Computed values

KCa(CO3)F (P-6m2) | RPA on RPBE's orbitals, for r2SCAN's lowest face | surface formation energy calculated within the random-phase approximation (RPA) 0.50 J m⁻²
Na3LaO3 (Pm-3m) | RPA on RPBE's orbitals, for r2SCAN+rVV10's lowest face | surface formation energy calculated within the random-phase approximation (RPA) 0.53 J m⁻²
NaCl-type magnesium selenide | RPA on RPBE's orbitals, for r2SCAN's lowest face | surface formation energy calculated within the random-phase approximation (RPA) 0.48 J m⁻²
titanium aluminum boride (Ti3AlB4) (Pmmm) | RPA on RPBE's orbitals, for r2SCAN+rVV10's lowest face | surface formation energy calculated within the random-phase approximation (RPA) 1.92 J m⁻²
Ti3AlC2 (P63/mmc) | RPA on RPBE's orbitals, for r2SCAN+rVV10's lowest face | surface formation energy calculated within the random-phase approximation (RPA) 2.22 J m⁻²
platinum aluminum oxide (PtAlO2) (R-3m) | RPA on RPBE's orbitals, for r2SCAN's lowest face | surface formation energy calculated within the random-phase approximation (RPA) 1.55 J m⁻²
antifluorite rubidium(I) oxide | RPA on RPBE's orbitals, for r2SCAN's lowest face | surface formation energy calculated within the random-phase approximation (RPA) 0.25 J m⁻²
Y2PS (R-3m) | RPA on RPBE's orbitals, for r2SCAN's lowest face | surface formation energy calculated within the random-phase approximation (RPA) 0.93 J m⁻²